{"compound": "InSnTe2", "space_group": "R-3m", "method": "r2SCAN with the coupling to phonons", "r2SCAN Sommerfeld coefficient [mJ/(mol K²)]": 7.86}
{"compound": "HfSn2", "space_group": "P6222, No. 180", "method": "r2SCAN with the coupling to phonons", "r2SCAN Sommerfeld coefficient [mJ/(mol K²)]": 3.65}
{"compound": "Ag2Au3Ba3", "space_group": "P-62m, No. 189", "method": "r2SCAN with the coupling to phonons", "r2SCAN Sommerfeld coefficient [mJ/(mol K²)]": 8.30}
{"compound": "BeGeLu", "space_group": "P-6m2, No. 187", "method": "r2SCAN with the coupling to phonons", "r2SCAN Sommerfeld coefficient [mJ/(mol K²)]": 3.06}
{"compound": "Ta13W3", "space_group": "Amm2, No. 38", "method": "r2SCAN with the coupling to phonons", "r2SCAN Sommerfeld coefficient [mJ/(mol K²)]": 69.48}
{"compound": "Nb3GaC", "space_group": "Cmcm", "method": "r2SCAN with the coupling to phonons", "r2SCAN Sommerfeld coefficient [mJ/(mol K²)]": 8.18}
{"compound": "BeHo6S5", "space_group": "C2/m, No. 12", "method": "r2SCAN with the coupling to phonons", "r2SCAN Sommerfeld coefficient [mJ/(mol K²)]": 10.87}
{"compound": "Mg2Pd5Sb", "space_group": "Pbam", "method": "r2SCAN with the coupling to phonons", "r2SCAN Sommerfeld coefficient [mJ/(mol K²)]": 10.18}
{"compound": "LuMgPb", "space_group": "I4/mmm, No. 139", "method": "r2SCAN with the coupling to phonons", "r2SCAN Sommerfeld coefficient [mJ/(mol K²)]": 2.30}
{"compound": "Ti6ON5", "space_group": "C2/m", "method": "r2SCAN with the coupling to phonons", "r2SCAN Sommerfeld coefficient [mJ/(mol K²)]": 27.44}
{"compound": "Hf2SiAs3", "space_group": "P-4m2", "method": "r2SCAN with the coupling to phonons", "r2SCAN Sommerfeld coefficient [mJ/(mol K²)]": 5.78}
{"compound": "Lu3Pt4", "space_group": "R-3, No. 148", "method": "r2SCAN with the coupling to phonons", "r2SCAN Sommerfeld coefficient [mJ/(mol K²)]": 7.28}